GGA-PBEsol gives CoNi3Si8 in Pm-3m a λ<sub>ep</sub> of 0.164 and an electron mean free path λ (300 K) of 26.78 nm.

r²SCAN predicts that MgScTa in P3m1 (remark: doubtful: two programs disagree under PBEsol) has a λ<sub>ep</sub> of 0.452.

GGA-PBEsol gives fcc Pd a λ<sub>ep</sub> of 0.329 and an electron mean free path λ (300 K) of 7.673 nm.

r²SCAN gives Ba in Im-3m a λ<sub>ep</sub> of 0.218 and an electron mean free path λ (300 K) of 13.93 nm.

r²SCAN gives LaAgGa2Al in Imm2 a λ<sub>ep</sub> of 0.309 and an electron mean free path λ (300 K) of 10.90 nm.

GGA-PBEsol predicts that Pd<sub>3</sub>Au in Pmm2, orthorhombic has a λ<sub>ep</sub> of 0.390 and an electron mean free path λ (300 K) of 5.462 nm.

GGA-PBEsol gives Y2IrRh in Fm-3m a λ<sub>ep</sub> of 0.084 and an electron mean free path λ (300 K) of 33.59 nm.

r²SCAN gives LiAu in P2<sub>1</sub>3, cubic (same cell size and shape as AuZn) a λ<sub>ep</sub> of 0.460 and an electron mean free path λ (300 K) of 7.532 nm.